DFT results

## h-BN (P63/mmc), Be on B's site
r²SCAN+rVV10 results
minimum Be–N interatomic distance in charge state 0: 1.52 Å
off-center displacement of Be (charge state 0): 0.03 Å